Computed values

compound  symmetry  system  method  remark  electron affinity (EA) [eV]
SrPtO3 (strontium platinum oxide)  No. 148  (11-20)-oriented surface, 8.3 Å thin film  HSEsol+SOC  -  3.28
CdI2-type CaI2  No. 164  freestanding sheet, 2-layer stack  HSE06+D3  -  2.42
Cd2Zn3Se5 (cadmium zinc selenide)  No. 160  (11-20)-oriented surface, 6.1 Å thin film  DFT-PBEsol  -  3.96
Cs2NiBr5 (cesium nickel bromide)  No. 107  (100)-oriented surface, 7.5 Å thin film  HISS  -  5.89
LiBaP (lithium barium phosphide)  No. 187  (11-20)-oriented surface, 13.1 Å thin film  HISS  -  1.75
(010) wolframite-type GaNbO4 surface  -  5.6 Å thin film  HISS+SOC  doubtful: the cells may differ in a second way, such as a distortion that only some of them made, so their differences needn't come from the stated change  3.10
(11-20) MgZn3Se3Te surface  No. 160  8.2 Å thin film  DFT-HSE06  -  3.33
BeZnSn2As4 (beryllium zinc tin arsenide)  No. 82  (100)-oriented surface, 14.3 Å thin film  DFT-HSE06  -  3.70
(100) Cd5S2Se3 surface  No. 5  4.7 Å thin film  DFT-HSE06  -  4.14
ZnSnO3 (zinc tin oxide)  No. 30  (010)-oriented surface, 11.7 Å thin film  HISS  -  3.97
(010) SnGe2SeTe2 surface  No. 8  6.3 Å thin film  DFT-HSE06  -  4.18
(11-20) MgZn3S3Se surface  No. 156  3.9 Å thin film  DFT-HSE06  -  2.83
YWN3 (yttrium tungsten nitride)  No. 26  (010)-oriented surface, 17.7 Å thin film  DFT-HSE06  -  3.17
(010) CuPS surface  No. 62  7.1 Å thin film  DFT-r2SCAN  -  5.27
ReTe2 (rhenium telluride)  -  neutral point defect V_Te (site 3 of 4) in a sheet, calculated in a cell of 36 atoms  TASK  -  3.46
AuCoF6 (gold cobalt fluoride)  No. 2  freestanding sheet, 3-layer stack  DFT-r2SCAN  -  7.43
(100) BaLaNiRuO6 surface  No. 82  5.5 Å thin film  DFT-HSE06  doubtful: the run may have ended in a false, metastable or unconverged electronic or spin state  3.63
LuBiO3  R3c  (11-20) surface, 5.9 Å film  BEEF-vdW  -  2.22
FrPbBi  Imm2  (100) surface, 10.3 Å film  DFT-r2SCAN  -  2.54
Fe5O8 (iron oxide)  -  (110) thin film, around 10 Å in thickness  DFT-HSE06  doubtful  4.78
Bi2SSe2  -  neutral Se vacancy (6-fold site) in a sheet, 35-atom cell  WC  doubtful  4.97
Mg2ZnO3 (magnesium zinc oxide)  No. 65  (010)-oriented surface, 6.4 Å thin film  WC  -  2.82
PbHfO3 (lead hafnium oxide)  No. 12  (110)-oriented surface, 3.7 Å thin film  DFT-r2SCAN  -  1.79
(100) layered antiperovskite Na4OI2 surface  -  11.6 Å thin film  DFT-HSE06  -  1.97